Simulation summary

r2SCAN+rVV10 gives CdZnS2 (cadmium zinc sulfide) (I-42d) a heat of formation of -0.87 eV per atom.